Calculated properties

DFT (PBEsol) predicts that LaPd2Ga2 [P4/nmm] (r2SCAN structure) (remark: a lower, magnetic state may exist) has a ⟨v$_F$⟩ of 4.79 ×10⁵ m/s. hybrid DFT (HSE06) predicts that LiCu$_2$Sn [P6$_3$/mmc] (after r2SCAN structural relaxation) has a ⟨v$_F$⟩ of 11.8 ×10⁵ m/s. DFT (r2SCAN) predicts that YRh$_3$Si$_2$ [Imma] (relaxed using the r2SCAN functional, c the shortest axis and b the longest) has a ⟨v$_F$⟩ of 5.70 ×10⁵ m/s. DFT (r2SCAN) gives 1T-NiTe2 [P-3m1] (r2SCAN structure) (remark: without dispersion, so weakly bound layers or chains may lie too far apart) a ⟨v$_F$⟩ of 6.76 ×10⁵ m/s. DFT (r2SCAN) gives potarite (PdHg) [P4/mmm] (after r2SCAN structural relaxation) a ⟨v$_F$⟩ of 11.4 ×10⁵ m/s. LAK gives PdCd [P4/mmm] (after r2SCAN structural relaxation) a ⟨v$_F$⟩ of 12.5 ×10⁵ m/s. hybrid DFT (HSE06) predicts that L12 Mg$_3$In (after r2SCAN structural relaxation) has a ⟨v$_F$⟩ of 13.0 ×10⁵ m/s. hybrid DFT (HSE06) predicts that ZrRhP [Pnma] (r2SCAN-relaxed structure, b < a < c) (remark: its Fermi surface is small, so slight doping could change this greatly; this method found a gap on its coarse mesh, which may be false) has a ⟨v$_F$⟩ of 4.03 ×10⁵ m/s. hybrid DFT (HSE06) gives ScAuSi [P-6m2] (r2SCAN structure) a ⟨v$_F$⟩ of 5.72 ×10⁵ m/s. DFT (PBEsol) predicts that Lu$_5$Si$_3$C [P6$_3$/mcm] (after r2SCAN structural relaxation) has a ⟨v$_F$⟩ of 2.88 ×10⁵ m/s. LAK predicts that TiNiGe [Pnma] (r2SCAN-relaxed structure, b < a < c) has a ⟨v$_F$⟩ of 2.35 ×10⁵ m/s. DFT (r2SCAN) predicts that tetragonal tin monophosphide (after r2SCAN structural relaxation) has a ⟨v$_F$⟩ of 14.1 ×10⁵ m/s.